DFT results

According to MACE-MPA-0 (machine-learned potential), InSc<sub>2</sub>Hf<sub>6</sub> (Immm, orthorhombic) has a polycrystalline shear modulus in the Voigt-Reuss-Hill approximation of 42.80 GPa, an aggregate Young's modulus Y (VRH) of 111.2 GPa, a maximum phonon frequency at Γ (simulation cell) of 154.5 1/cm, a mixing energy relative to Sc<sub>8</sub>In and Hf<sub>8</sub>In in the I4/mmm structure of 20.75 meV atom⁻¹, a Poisson's ratio (Voigt–Reuss–Hill average) of 0.299 and a speed of sound (longitudinal, polycrystalline) of 3.756 km/s.
At the AM05 level, Cs<sub>5</sub>F<sub>4</sub>I (C2/m, monoclinic) shows a calculated VBM–CBM gap of 3.4 eV.